[GGA-PBEsol] Mg2Au4AgAl (#166), (11-20) surface, 9.1 Å slab: E_vac − EF = 4.45 eV
[r²SCAN] HfW2RuO8 (#35), chlorine substitutional on oxygen (site 1 of 4), substituted fraction x = 1/16: substitution energy = 3.04 eV
[PET-OMat-S (machine-learned potential)] CsScCdCl6 (#149): ΔHf = -1.98 eV/atom
[DFT-LDA] Ti2MoC2Si (P3m1): density of states N(E) averaged over approximately EF ± 0.4 eV = 0.414 states/eV per atom
[MACE-MPA-0 (machine-learned potential)] TiMoNi2Al4 (#25), neutral molybdenum vacancy defect, 32-atom supercell, elemental reference states: defect formation energy = 1.12 eV
[r2SCAN+rVV10] Ti2VAu (#131), zirconium substitutional on titanium, substituted fraction x = 1/16: density of states N(E) averaged over approximately EF ± 0.4 eV = 0.961 states/eV per atom
[r2SCAN0] TaNbO4F2 (Imm2): calculated band gap = 4.80 eV
[r²SCAN] Ge2Si (#141), neutral germanium vacancy defect, 30-site supercell, μ_Ge at the Ge-rich limit: defect formation energy = 3.60 eV
[GGA-PBEsol] Ta3TiC4 (R-3m), (11-20) surface, 7.8 Å film: E_surf = 3.73 J/m²
[MGGAC] YCu2O4 (I41/a): net magnetic moment μ = 0.14 μB/atom
[GGA-PBEsol] wurtzite ZnTe (#186), scandium substitutional on zinc, substituted fraction x = 1/18 (remark: doubtful: the moment doesn't fit the electron count, so bands are partly filled on this k-mesh): net spin magnetization integrated over the cell = 0.586 Bohr magnetons, maximum local spin moment = 0.312 Bohr magnetons
[HSE] Hg4SeSTe2 (#5): calculated band gap = 0.00 eV
[r²SCAN] Y3AlO (#221), lanthanum substitutional on yttrium, substituted fraction x = 1/24: substitution energy = 0.17 eV
[r²SCAN] GaAl6NP6 (Cm), C substituting for P (site 5 of 6), 1 in 18: unit cell dimension a = 16.24 Å, cell parameter along the b axis = 3.705 Å, c-axis length = 9.146 Å, doped-site bond distance d_avg, averaged over the 4 nearest neighbours = 2.006 Å, ΔV/V (per-atom volumes) = -2.490 %
[MACE-MPA-0 (machine-learned potential)] K3H2F (#139), neutral hydrogen vacancy defect, 30-atom supercell, elemental reference states: defect formation energy = 1.04 eV
[GGA-PBEsol] Pd2Au5Ag (Pbam), neutral Pd vacancy, 32-atom cell, from the pure elements: defect formation energy = 1.00 eV
[GFN1-xTB (tight binding)] Ge4C (#166), aluminum substitutional on germanium (site 3 of 4), substituted fraction x = 1/24: density of states N(E) averaged over approximately EF ± 0.4 eV = 0.105 states/eV per atom
[r2SCAN+rVV10] SnTe (Pnma): unit cell dimension a = 12.23 Å, cell parameter along the b axis = 4.420 Å, c-axis length = 4.769 Å
[GGA-PBEsol] VPd6Au2 (#12): density of states N(E) averaged over approximately EF ± 0.4 eV = 1.007 states/eV per atom, spin polarisation near the Fermi level = 19.85 %, maximum local spin moment = 0.708 Bohr magnetons
[mTASK] MgZrAl (#189), (10-10) surface, 20.4 Å slab: density of states N(E) averaged over approximately EF ± 0.2 eV = 0.593 states/eV per atom
[r2SCAN+SOC] BaRuIrGe2 (I-4m2), neutral Ru vacancy, 25-atom cell: density of states N(E) averaged over approximately EF ± 0.4 eV = 0.420 states/eV per atom
[vdW-DF3-opt2] Ni5SiAs (P4/mmm), Ge substituting for As, 1 in 4: density of states N(E) averaged over approximately EF ± 0.4 eV = 0.477 states/eV per atom
[PET-OMAD-S+D3(BJ) (machine-learned potential)] ordered GaTe0.5Se0.5 (#12): Voigt–Reuss–Hill shear modulus = 20.17 GPa, Young's modulus (Voigt–Reuss–Hill average) = 50.92 GPa, Hill-averaged Poisson ratio = 0.263
[r2SCAN+SOC] La2Sc (R32): density of states N(E) averaged over approximately EF ± 0.4 eV = 1.498 states/eV per atom